With DFT-r2SCAN, we obtain for Ca₅Pt₃ in I4/mcm, tetragonal an interband part of Im ε(ω) at a photon energy of 0.5 eV of 42, an interband part of Im ε(ω) at a photon energy of 0.75 eV of 31, an interband part of Im ε(ω) at a photon energy of 1 eV of 25, an interband part of Im ε(ω) at a photon energy of 1.25 eV of 32, an interband part of Im ε(ω) at a photon energy of 1.5 eV of 27 and an interband part of Im ε(ω) at a photon energy of 2 eV of 13. With r²SCAN+rVV10, we obtain for Ag₂WSe₄ in I4̄2m, tetragonal an Ag 4d electron count per atom (filled states) of 9.7, an occupied Ag 4d band center relative to the valence band maximum of -4.18 eV, a W 5d electron count per atom (filled states) of 4.8, an occupied W 5d band center relative to the valence band maximum of -3.53 eV, a Se 4p electron count per atom (filled states) of 4.5 and an occupied Se 4p band center relative to the valence band maximum of -2.92 eV.